amorphous SiO2 with 4.1×10¹⁴ OH/cm², reaction O-H* + Ir(MeCp)(chd) → O-Ir(chd)* + MeCpH (Ir(MeCp)(chd) = (1,3-cyclohexadiene)(methylcyclopentadienyl)iridium) at a full inhibitor layer of (dimethylamino)trimethylsilane (bound by SiMe3(NMe2) + H* → SiC3H9* + C2H7N; 2.8 per nm²), less one molecule per cell,, 1.45 nm² periodic slab, gas held at 10 Pa / transition-state theory on rev-vdW-DF2//r²SCAN+rVV10 (remark: not checked against measurements; one patch of a glass that a learned potential made; the slab has a lower form; with estimated vibrations) / Arrhenius activation energy for reaction from the adsorbed state (250 °C): 1.84 eV / decadic logarithm of the rate coefficient in s⁻¹ for reaction out of the adsorbed state at 250 °C: -4.2 / lg(k_rev/s⁻¹), T = 250 °C: 8.3 / log10 of the reactive sticking probability at 250 °C: -17.6
pristine Cu(111), reaction [C3H3N2]* + Ru(tmm)(CO)3 → [C3H3N2]Ru(tmm)(CO)2* + CO (Ru(tmm)(CO)3 = tricarbonyl(trimethylenemethane)ruthenium) at a full inhibitor layer of imidazole (bound by imidazole → C3H3N2* + ½ H2; 6.1 per nm²), less one molecule per cell,, 1.48 nm² periodic slab, gas held at 10 Pa / transition-state theory on r²SCAN+rVV10 (remark: not checked against measurements; a higher saddle may lie on the way; a spectator ligand has slipped on or left its metal; an unconfirmed saddle; with estimated vibrations) / Arrhenius activation energy for reaction from the adsorbed state (250 °C): 2.33 eV / log10 of the prefactor of the reaction from the adsorbed state in s⁻¹ at 250 °C: 12.6 / decadic logarithm of the rate coefficient in s⁻¹ for reaction out of the adsorbed state at 250 °C: -9.8 / lg(k_rev/s⁻¹), T = 250 °C: 1.7 / log10 of the reactive sticking probability at 250 °C: -22.8
bare TiN(100) slab, reaction C2F3O2* + H2 → CF3COOH + H* at a full inhibitor layer of CF3COOH (bound by CF3COOH → C2O2F3* + ½ H2; 5.6 per nm²), 1.78 nm² periodic slab, gas held at 10 Pa / transition-state theory on r²SCAN+rVV10 (remark: this method missed its lab check on layers' densities and losses; a higher saddle may lie on the way) / Arrhenius activation energy for reaction from the adsorbed state (250 °C): 1.62 eV / log10 of the prefactor of the reaction from the adsorbed state in s⁻¹ at 250 °C: 8.8 / decadic logarithm of the rate coefficient in s⁻¹ for reaction out of the adsorbed state at 250 °C: -6.8 / lg(k_rev/s⁻¹), T = 250 °C: 12.5 / log10 of the reactive sticking probability at 250 °C: -25.8
amorphous HfO2 with 6.7 OH per nm², reaction [C6H5N]H* + LaCp3 → [C6H5N]La(C5H5)2* + CpH (LaCp3 = tris(cyclopentadienyl)lanthanum) at a full inhibitor layer of aniline (bound by aniline + OH* → C6H6N* + H2O; 4.2 per nm²), less one molecule per cell,, 1.19 nm² cell, gas at 10 Pa / transition-state theory on rev-vdW-DF2//r²SCAN+rVV10 (remark: not checked against measurements; one patch of a glass that a learned potential made; with estimated vibrations) / Arrhenius activation energy for reaction from the adsorbed state (250 °C): 1.91 eV / decadic logarithm of the rate coefficient in s⁻¹ for reaction out of the adsorbed state at 250 °C: -5.4 / lg(k_rev/s⁻¹), T = 250 °C: 10.1 / log10 of the reactive sticking probability at 250 °C: -16.5
wurtzite CoO(0001) with 5.7 bridging OH per nm² (a model of native cobalt oxide), reaction MoO2Cl2 → MoO2Cl* + Cl* at a full inhibitor layer of aniline (bound by aniline + OH* → C6H6N* + H2O; 3.6 per nm²), less one molecule per cell,, 1.40 nm² periodic slab, gas held at 10 Pa / transition-state theory on rev-vdW-DF2//r²SCAN+rVV10 (remark: not checked against measurements; from a constrained structure, not a true saddle; its electronic state is in doubt; the constraint may raise the top; this method nearly closes the oxide's gap; with estimated vibrations) / Arrhenius activation energy for reaction from the adsorbed state (400 °C): 0.28 eV / decadic logarithm of the rate coefficient in s⁻¹ for reaction out of the adsorbed state at 400 °C: 11.2 / log10 of the reactive sticking probability at 400 °C: 0.0
pristine W(110), reaction WF6 → WF5* + F* at a full inhibitor layer of butanethiol (bound by BuSH → C4H9S* + ½ H2; 6.1 per nm²), less one molecule per cell,, 1.48 nm² periodic slab, gas held at 10 Pa / transition-state theory on r²SCAN+rVV10 (remark: not checked against measurements; a lower path may exist; from a constrained structure, not a true saddle; the inhibitors move aside, over an unknown barrier; the reference layer relaxed to a lower form; the top may be a constrained point on the way into the layer; with estimated vibrations) / Arrhenius activation energy for reaction from the adsorbed state (400 °C): 1.11 eV / log10 of the prefactor of the reaction from the adsorbed state in s⁻¹ at 400 °C: 14.4 / decadic logarithm of the rate coefficient in s⁻¹ for reaction out of the adsorbed state at 400 °C: 6.1 / lg(k_rev/s⁻¹), T = 400 °C: 1.2 / log10(r_fwd / s⁻¹) per site at 400 °C, reverse reaction neglected: 4.1
disordered RuO2 adlayer on Ru(0001) with surface OH coverage of 3.8 per nm² (model of native RuOx on Ru), reaction O-H* + Ru(EtCp)2 → O-Ru(EtCp)* + EtCpH (Ru(EtCp)2 = bis(ethylcyclopentadienyl)ruthenium) at a full inhibitor layer of acetylacetone (enol) (bound by Hacac + OH* → C5H7O2* + H2O; 2.5 per nm²), less one molecule per cell,, 1.57 nm² periodic slab, gas held at 10 Pa / transition-state theory on r²SCAN+rVV10 (remark: not checked against measurements; from a constrained structure, not a true saddle; one patch of a glass that a learned potential made; with estimated vibrations) / Arrhenius activation energy for reaction from the adsorbed state (250 °C): 2.30 eV / log10 of the prefactor of the reaction from the adsorbed state in s⁻¹ at 250 °C: 12.6 / decadic logarithm of the rate coefficient in s⁻¹ for reaction out of the adsorbed state at 250 °C: -9.6 / lg(k_rev/s⁻¹), T = 250 °C: 6.8 / log10 of the reactive sticking probability at 250 °C: -16.5
bare Ru(0001), reaction [C2H3O2]* + HfCp2Me2 → Me* + [C2H3O2]Hf(C5H5)2Me* (HfCp2Me2 = bis(cyclopentadienyl)dimethylhafnium) at a full inhibitor layer of acetic acid (bound by AcOH → C2H3O2* + ½ H2; 7.6 per nm²), less one molecule per cell,, 1.57 nm² cell, gas at 10 Pa / transition-state theory on r²SCAN+rVV10 (remark: not checked against measurements; an unconfirmed saddle; with estimated vibrations) / Arrhenius activation energy for reaction from the adsorbed state (250 °C): 1.75 eV / log10 of the prefactor of the reaction from the adsorbed state in s⁻¹ at 250 °C: 10.6 / decadic logarithm of the rate coefficient in s⁻¹ for reaction out of the adsorbed state at 250 °C: -6.3 / log10 of the reactive sticking probability at 250 °C: -20.4
amorphous MoO3 with 4.1 OH per nm² (a model of molybdenum's native oxide), carrying the product of O-H* + Ru(tmm)(CO)3 → O-Ru(CO)3(tmm·H)*, reaction Ru(CO)3(tmm·H)* + H2 → RuH(CO)3* + tmm·H2, 1.46 nm² cell, gas at 10 Pa / transition-state theory on r²SCAN+rVV10 (remark: not checked against measurements; one patch of a glass that a learned potential made) / Arrhenius activation energy for reaction from the adsorbed state (250 °C): 1.35 eV / log10 of the prefactor of the reaction from the adsorbed state in s⁻¹ at 250 °C: 10.3 / decadic logarithm of the rate coefficient in s⁻¹ for reaction out of the adsorbed state at 250 °C: -2.7 / lg(k_rev/s⁻¹), T = 250 °C: -1.8 / Arrhenius desorption energy E_des of the gaseous product, T = 250 °C: 0.73 eV / log10 of the product desorption prefactor in s⁻¹ (250 °C): 17.2
bare NiAl(110) slab, reaction [C4H9S]* + MoO2Cl2 → Cl* + [C4H9S]MoO2Cl at a full inhibitor layer of butanethiol (bound by BuSH → C4H9S* + ½ H2; 6.5 per nm²), less one molecule per cell,, 0.92 nm² periodic slab, gas held at 10 Pa / transition-state theory on rev-vdW-DF2//r²SCAN+rVV10 (remark: not checked against measurements; from a constrained structure, not a true saddle; the adsorbed precursor is ionized, so this holds only at about one per cell; the products lie above the transition state; the reference layer relaxed to a lower form; the top may be a constrained point on the way into the layer; with estimated vibrations) / Arrhenius activation energy for reaction from the adsorbed state (400 °C): 0.30 eV / decadic logarithm of the rate coefficient in s⁻¹ for reaction out of the adsorbed state at 400 °C: 9.3
amorphous Al2O3 with 7.2×10¹⁴ OH/cm², reaction butanal → butanal* (bound by its C and its O, with one of the surface's OH pulled off it and onto the C in the product's settled form), 1.11 nm² periodic slab, gas held at 10 Pa / transition-state theory on HSE06-D3(BJ)//r²SCAN+rVV10 (remark: r2SCAN+rVV10 missed its lab check on sticking probabilities; includes a surface proton's move; one patch of a glass that a learned potential made; the slab has a lower form) / Arrhenius activation energy for reaction from the adsorbed state (250 °C): 1.40 eV / decadic logarithm of the rate coefficient in s⁻¹ for reaction out of the adsorbed state at 250 °C: -1.8 / log10(r_fwd / s⁻¹) per site at 250 °C, reverse reaction neglected: -5.5
Si(110) covered by a monolayer of hydrogen (one atom bound to each uppermost Si), reaction Si-H* + HfCl4 → Si-Cl* + HfHCl3, 1.25 nm² periodic slab, gas held at 10 Pa / transition-state theory on optB88-vdW//r²SCAN+rVV10 (remark: r2SCAN+rVV10 missed its lab check on sticking probabilities) / Arrhenius activation energy for reaction from the adsorbed state (250 °C): 1.36 eV / decadic logarithm of the rate coefficient in s⁻¹ for reaction out of the adsorbed state at 250 °C: -1.2 / lg(k_rev/s⁻¹), T = 250 °C: 9.2 / log10 of the reactive sticking probability at 250 °C: -13.6
amorphous Si3N4 with 4.3 NH2 and 4.3 NH per nm², reaction N-H* + Hf(NMe2)4 → N-Hf(NMe2)3* + HNMe2 (Hf(NMe2)4 = tetrakis(dimethylamido)hafnium) at a full inhibitor layer of phenol (bound by phenol → C6H5O* + H*; 1.7 per nm²), 1.16 nm² cell, gas at 10 Pa / transition-state theory on rev-vdW-DF2//r²SCAN+rVV10 (remark: not checked against measurements; its edge-sharing tetrahedra may be unusually reactive; one patch of a glass that a learned potential made; the slab has a lower form; with estimated vibrations) / Arrhenius activation energy for reaction from the adsorbed state (250 °C): 0.84 eV / decadic logarithm of the rate coefficient in s⁻¹ for reaction out of the adsorbed state at 250 °C: 2.4 / lg(k_rev/s⁻¹), T = 250 °C: 11.2 / log10 of the reactive sticking probability at 250 °C: -8.3
H-covered Si0.5Ge0.5(100)-(2×1) in which both atoms of every dimer carry one H each, reaction Ge-H* + Si3H8 → Ge-SiH(SiH3)2* + H2, 1.22 nm² periodic slab, gas held at 10 Pa / transition-state theory on r²SCAN+rVV10 (remark: this method missed its lab check on sticking probabilities; one random arrangement of the alloy) / Arrhenius activation energy for reaction from the adsorbed state (250 °C): 1.90 eV / log10 of the prefactor of the reaction from the adsorbed state in s⁻¹ at 250 °C: 12.7 / decadic logarithm of the rate coefficient in s⁻¹ for reaction out of the adsorbed state at 250 °C: -5.6 / lg(k_rev/s⁻¹), T = 250 °C: -10.5 / log10 of the reactive sticking probability at 250 °C: -19.3
pristine Mo(110), reaction MoF6 → MoF4* + F* + F* at a full inhibitor layer of acetylacetone (enol) (bound by Hacac → C5H7O2* + ½ H2; 3.3 per nm²), 1.54 nm² periodic slab, gas held at 10 Pa / transition-state theory on optB88-vdW//r²SCAN+rVV10 (remark: not checked against measurements; each molecule is taken to wait as the bound ion; the adsorbed precursor is ionized, so this holds only at about one per cell; the inhibitors move aside, over an unknown barrier; with estimated vibrations) / Arrhenius activation energy for reaction from the adsorbed state (400 °C): 0.94 eV / decadic logarithm of the rate coefficient in s⁻¹ for reaction out of the adsorbed state at 400 °C: 5.3 / log10(r_fwd / s⁻¹) per site at 400 °C, reverse reaction neglected: 4.0